Computed values

When the (110) surface of TiNi2Al (Fm-3m) (6.2 Å film) is calculated with r2SCAN meta-GGA, the electronic density of states near the Fermi level (within about 0.2 eV) is 0.547 states/eV per atom.
When a (11-20) slab of NiPd2Ge4 (R-3m, no. 166) (3.9 Å thin film) is calculated with HSE06 hybrid DFT, the work function φ is 4.79 eV.
When a (11-20) slab of SnNi2Zr (P63/mmc, no. 194) (10.6 Å thin film) is calculated with DFT (PBEsol), the calculated E_gap is 0.00 eV. In the lab, bulk SnNi2Zr (Heusler, Fm-3m) shows a band gap of 0 eV (a metal, no gap).
We ran r2SCAN meta-GGA on Cu2La4O (I4/mmm, no. 139) and found that its electronic density of states near the Fermi level (within about 0.2 eV) is 0.826 states/eV per atom.
We ran GAM on a (010) slab of Zn3SeTe2 (Cc, no. 9) (12.6 Å thin film) and found that its calculated direct band gap is 1.613 eV.
We ran r2SCAN+SOC on a neutral N vacancy (site 3 of 3) in W2Ta3N5 (P-6m2, no. 187) (40-atom simulation cell, with respect to the elemental phases) and found that its formation enthalpy is 4.05 eV.
We ran DFT-LDA on a Rh atom occupying a Ge lattice site (site 1 of 2) in Pt2Ge (P31m, no. 157) (on 1 of 9 sublattice sites) (remark: doubtful: it includes the strain energy of another functional's geometry) and found that its substitution energy E_sub is 2.59 eV.
When InAl3O6 (C2/m, no. 12) is calculated with HSE06 hybrid DFT, the cell volume per atom is 9.8 Å^3/atom.